{"formula": "YbSc₃(BO₃)₄", "sg": "P1̄", "xc": "r²SCAN", "occupation n_5d per Yb atom": 1.1, "occupied Yb 5d band center relative to the valence band maximum [eV]": -3.57, "occupation n_4f per Yb atom": 13, "occupied Yb 4f band center relative to the valence band maximum [eV]": -1.28, "occupation n_3d per Sc atom": 1.1, "occupied Sc 3d band center relative to the valence band maximum [eV]": -3.27}
{"formula": "Mg2PdZnGa", "sg": "P21/m", "xc": "r²SCAN", "real relative permittivity (n² − k²) at 633 nm": -11, "imaginary dielectric function ε_2(633 nm)": 15}
{"formula": "Zr5Fe2Au", "sg": "I4/mcm", "xc": "r²SCAN", "main component V_zz of the EFG tensor at Fe [×10²¹ V/m²]": -3.89, "iron electric field gradient (EFG) asymmetry parameter": 0.24}
{"formula": "Y₄NiAl", "sg": "F4̄3m", "xc": "r²SCAN", "interband part of Im ε(ω) at a photon energy of 3 eV": 12, "interband part of Im ε(ω) at a photon energy of 5 eV": 6.6}